Simulation summary

| compound | method | remark | diffusion barrier for hops on the terrace above the step [eV] | step-edge diffusion barrier (hopping along the step's foot) [eV] | energy barrier for an adatom at the upper step edge to hop down to the lower terrace [eV] | Ehrlich–Schwoebel barrier for hopping (step-descent saddle energy minus terrace saddle energy) [eV] | E_ex for descent of the step (from the upper edge) [eV] | step-edge (Ehrlich–Schwoebel) barrier for interlayer exchange, descent saddle minus terrace saddle [eV] |
|---|---|---|---|---|---|---|---|---|
| single Ni adatom at a square-microfacet (A-type) step on the Co(0001) surface | r2SCAN+rVV10 | this method missed its lab check on barriers | 0.087 | 0.409 | 0.702 | 0.705 | 0.169 | 0.172 |
| single Pt adatom at an A-type step on Pt(111) | DFT (PBEsol) | the same calculation in r2SCAN+rVV10 missed its lab check on barriers | 0.282 | 0.908 | 0.461 | -0.085 | 0.350 | -0.196 |